r2SCAN run on Ge (space group Fd-3m), Pb on Ge's site at the 30° Shockley partial, Burgers vector 1/6⟨112⟩, line along ⟨110⟩, glide plane (111), core structure: glide set, with its core atoms paired along the line, one defect per 16.1 Å of line finished: nearest-neighbor distance of Pb at the dislocation core, charge state 0 = 2.63 Å, Löwdin atomic charge of Pb at the dislocation core (defect charge state 0) = 0.18 e, lowest-energy site to core center distance (q = 0) = 3.3 Å, percentage excess in Voronoi volume, in the pristine core, at its preferred site in charge state 0 = 5.8 %